Calculated properties

compound  space group  functional  magnetic moment per atom [Bohr magnetons per atom]
monoclinic Mo2WN6  Pm  DFT-r2SCAN  0.0